gas-phase reaction S(OiPr)2 → SH(OiPr) + Me2CO by transition-state theory on PBE0-D3(BJ) (remark: not checked against measurements) -> log10 of the HPL rate constant k∞ in s⁻¹ at 200 °C -9.0, log10 of the HPL rate constant k∞ in s⁻¹ at 300 °C -5.0, log10 of the HPL rate constant k∞ in s⁻¹ at 400 °C -2.2
the gas-phase reaction SiMe3(NHiPr) → SiMe3(NH2) + propene by transition-state theory on PBE0-D3(BJ) (remark: not checked against measurements) -> log10 of the HPL rate constant k∞ in s⁻¹ at 200 °C -18.3, log10 of the HPL rate constant k∞ in s⁻¹ at 300 °C -12.8, log10 of the HPL rate constant k∞ in s⁻¹ at 400 °C -8.9